[PBEsol on HSE06 geometries] m-ZrO2, Cr dopant on a Zr site (Cr_Zr), charge -2, spin 2, about C1 symmetry, nucleus: Zr with 7 O at 2.05 to 2.32 Å, 3.52 Å from the atom with the most spin (remark: not checked against measurements): ⁹¹Zr quadrupole coupling constant CQ = 22.5 MHz